Simulation summary

Compound & Symmetry & Case & Theory & Workfunction [eV] \\
\hline
HfNi$_{2}$Si$_{2}$(1 0 0) slab & P4/nmm, #129 & 5.5 Å thick layer & PBEsol & 4.66 \\
HfPtNiIn(1 1 0) slab & F$\bar{4}$3m, #216 & 6.8 Å thick layer & r²SCAN & 4.23 \\
VCr & - & (010) film, about 10 Å thick ({110} on the underlying cubic axes), with W for the outermost Cr & PBEsol & 5.16 \\
Nb$_{4}$AuSiC$_{2}$(11$\bar{2}$0) slab & P$\bar{6}$m2, #187 & 6.3 Å thick layer & HSE06 & 3.69 \\
Sr$_{2}$Pd$_{2}$Ga(1 0 0) slab & C2/c, #15 & 9.8 Å thick layer & HSE06 & 2.67 \\
LaYIrGa & - & (010)-oriented slab, ≈10-Å-thick layer with the outermost Ga substituted by Sn, indices in the ordered crystal's lattice basis & PBEsol & 3.21 \\
Rh$_{3}$PtAl$_{4}$(1 1 0) slab & P4/mmm, #123 & 4.1 Å thick layer & r²SCAN+SOC & 4.84 \\
ordered ScIn$_{0.8}$Ga$_{0.2}$(1 1 0) slab & P4/mmm, #123 & 9.0 Å thick layer & HSE06 & 3.78 \\
NiSiP$_{2}$(11$\bar{2}$0) slab & P3m1, #156 & 8.6 Å thick layer & LDA & 5.21 \\
LaZn$_{2}$GaGe(0 1 0) slab & Imm2, #44 & 8.6 Å thick layer & HSE06 & 3.95 \\
TaW$_{2}$Mo$_{8}$(1 1 0) slab & C2/m, #12 & 12.4 Å thick layer & r²SCAN & 4.01 \\
Y$_{6}$Bi$_{5}$Te(0 1 0) slab & C2/m, #12 & 13.2 Å thick layer & r²SCAN & 3.69 \\
MnNiGe & Pnma & (001) surface, 7.0 Å film & r²SCAN & 4.35 \\
Rh$_{4}$Al(1 1 0) slab & I4/m, #87 & 12.6 Å thick layer & EV93 & 4.11 \\
VP$_{4}$(0 0 1) slab & C2/m, #12 & 4.9 Å thick layer & r²SCAN+rVV10 & 5.48 \\
TiNb$_{2}$Ru$_{3}$(1 1 0) slab & P4/mmm, #123 & 8.6 Å thick layer & HISS & 4.64 \\
SrPtAuAl$_{5}$(1 0 0) slab & Imm2, #44 & 4.1 Å thick layer & HSE06 & 3.61 \\
AuCoS$_{2}$(0 1 0) slab & P2/c, #13 & 6.6 Å thick layer & PBEsol & 4.99 \\
Zr$_{2}$Co$_{2}$Al(1 0 0) slab & P4/mbm, #127 & 13.7 Å thick layer & r²SCAN+rVV10 & 3.61 \\
LaNi$_{2}$In(11$\bar{2}$0) slab & P6$_{3}$/mmc, #194 & 11.0 Å thick layer & HSE06 & 3.40 \\
TiVAs(1 0 0) slab & P4/nmm, #129 & 8.9 Å thick layer & HSE06 & 3.88 \\
Pt$_{2}$B(0 1 0) slab & Fddd, #70 & 8.6 Å thick layer & HSE06 & 5.38 \\
Ti$_{5}$Pt$_{4}$Pd(1 1 0) slab & P4/mmm, #123 & 5.9 Å thick layer & r²SCAN & 3.97 \\
CrMnSe$_{4}$ & P2/m, #10 & isolated sheet, 2-layer-thick film & optB86b-vdW & 5.63 \\